GGA-PBEsol gives ordered HgS0.5Te0.5 (R-3m) (at 3 gigapascals) an average volume per atom of 22.8 A^3/atom.

r²SCAN predicts that Ni2Cu3 (R-3m) has a density of states N(E) averaged over approximately EF ± 0.2 eV of 0.598 states/eV per atom and an electron spin polarization in an energy window around EF of -34.34 %.

HSE predicts that a 2D form of PbSnO2 (uniaxial ε = -1.5% along the shortest lattice translation) (remark: doubtful) has an electron affinity of 3.01 eV.

PW91 predicts that a 2D form of ordered InTe0.5Se0.5 (strained +2% along both in-plane axes) has a lowest ω_opt(Γ) (< 0 if imaginary) of 30.51 cm-1.

rev-vdW-DF2 predicts that InScAsCl (R3m) (at 2 gigapascals) has a length of lattice vector a of 3.943 Å, a unit cell dimension c of 24.29 Å, a mass density of 4.114 g/cm^3, a mean nearest-neighbour distance of 2.601 Å, a shortest As–neighbor distance in the first coordination shell of 2.607 Å and a largest As–ligand distance in the first coordination shell of 2.607 Å.

r2SCAN+D3(BJ) gives 2H-CuInO2 (P63/mmc) (+3.6% biaxial strain in the (0001) plane, other dimensions held) an elastic strain energy of 27.95 meV atom⁻¹ and a mean in-plane stress σ∥ (positive = tensile) of 8.508 GPa.

DFT-LDA predicts that MgZn2S3 (P3m1) (ε_biax = +2% in the (0001) plane) has a lowest ω_opt(Γ) (< 0 if imaginary) of 62.53 cm-1.

GGA-PBEsol predicts that Cu3Au-type MnNi3 has a compression modulus of 202 GPa.